Computed values

| Formula | Symmetry | Functional | Result | measured |
|---|---|---|---|---|
| BiCoGaO6 | P321 | r2SCAN+U+rVV10 | volume 10.4 Å³ per atom | - |
| VWN3 | Pca21 | DFT-r2SCAN | formation energy -0.73 eV per atom | - |
| V5B4 | I4/mmm | DFT-r2SCAN | density 5.68 g/cm³; cohesive energy 6.13 eV/atom; states at Fermi level 0.263 per eV per atom | - |
| Fe3SnSi | P-6m2 | DFT-r2SCAN | largest atomic moment 2.66 μB; magnetisation 1.10 T; size of the spin polarisation at Fermi level 43 %; lead of parallel spins over the best other order 20 meV per magnetic atom | - |
| Cs4Ag2VPS8 | P1 | HSEsol | volume 30.8 Å³ per atom | - |
| Fe3GaO6 | Pna21 | r2SCAN+U | calculated least direct gap 2.45 eV | - |
| chalcopyrite cadmium silicon arsenide | - | G0W0 from HSE06 | least direct gap by G0W0 from HSE06 1.66 eV; excess of the least direct gap over the band gap by G0W0 from HSE06 0.00 eV | band gap 1.52 eV |
| YAl3N4 | Cmc21 | DFT-r2SCAN | calculated band gap 3.05 eV | - |